DFT results

r2SCAN meta-GGA gives S substituting for Si at the coincidence interface of B20 CoSi(001) with Ta-terminated WC-type TaN(0001) (most energetically favourable site, 1 impurity atom per 1.54 nm², cell matching 8:21, misorientation 0°, strain on TaN -0.5%/-1.5%) (remark: an idealized interface, with no sites tried inside the TaN; the host has moments that may be an artifact; the interface was relaxed in a higher electronic state) a r_min(S–Co) measured from the solute of 2.13 angstrom, a r_min(S–Ta) measured from the solute of 2.34 angstrom, a r_min(S–Si) measured from the solute of 2.53 angstrom, a Bader charge of the S solute of -0.86 e and an atomic volume of the S solute (Voronoi) of 11.2 Å³.